DFT results

Hf8Cd2Al2N5 (space group No. 164) by r²SCAN => density 11.40 g/cm³, states at Fermi level 0.383 per eV per atom
VOsIrZn (space group R-3m) by r²SCAN => density 15.35 g/cm³, energy above competing phases 9 meV/atom, cohesive energy 5.70 eV/atom, states at Fermi level 0.16 per eV per atom
GdBi23Se30S6 (space group No. 8) by r²SCAN+rVV10 => density 7.00 g/cm³, energy above competing phases 94 meV/atom, cohesive energy 3.13 eV/atom
CsHf12B16Bi7 (space group P3m1) by r²SCAN+rVV10 => density 10.46 g/cm³, energy above competing phases 51 meV/atom, cohesive energy 6.32 eV/atom, states at Fermi level 0.18 per eV per atom
HfCoAuZn (space group I-4m2) by r²SCAN => density 13.16 g/cm³, energy above competing phases 37 meV/atom, cohesive energy 4.32 eV/atom, states at Fermi level 0.31 per eV per atom
Fe3Ga2Te2 (space group C2/m) by r²SCAN => density 6.69 g/cm³, energy above competing phases 260 meV/atom, cohesive energy 3.45 eV/atom, states at Fermi level 0.33 per eV per atom
Pb2TiO4 (space group No. 135) by r²SCAN => density 7.68 g/cm³, energy above competing phases 20 meV/atom, cohesive energy 5.25 eV/atom
Bi3Ga5O12 (space group No. 230) by r²SCAN => density 7.88 g/cm³, energy above competing phases 25 meV/atom, cohesive energy 4.54 eV/atom
CsCa2Nb3O10 (space group No. 14) by r²SCAN => density 4.74 g/cm³, energy above competing phases -8 meV/atom, cohesive energy 6.35 eV/atom
Pd2SbTe2 (space group No. 194) by r²SCAN+rVV10 => density 8.53 g/cm³, energy above competing phases -6 meV/atom, cohesive energy 3.70 eV/atom, states at Fermi level 0.42 per eV per atom
CdAs2 (space group I4122) by r²SCAN+rVV10 => density 5.83 g/cm³, energy above competing phases -25 meV/atom, cohesive energy 2.62 eV/atom; vs measured: density = 5.64 g/cm³ (tetragonal)
KTi4Mo2N7 (space group No. 164) by r²SCAN => density 5.96 g/cm³, cohesive energy 5.91 eV/atom, states at Fermi level 0.282 per eV per atom
CsCuZrSe2S (space group Cmcm) by r²SCAN => density 5.12 g/cm³, energy above competing phases -3 meV/atom, cohesive energy 4.44 eV/atom
Mg29Hf6BiN4 (space group P3m1) by r²SCAN => density 4.10 g/cm³, energy above competing phases 39 meV/atom, cohesive energy 3.11 eV/atom, states at Fermi level 0.38 per eV per atom
ordered Cd0.5Zn0.5P2 (space group No. 7) by r²SCAN => density 3.90 g/cm³, energy above competing phases 18 meV/atom, cohesive energy 2.93 eV/atom
Cs2HfS4 (space group No. 63) by r²SCAN+rVV10 => density 4.49 g/cm³, energy above competing phases 37 meV/atom, cohesive energy 4.45 eV/atom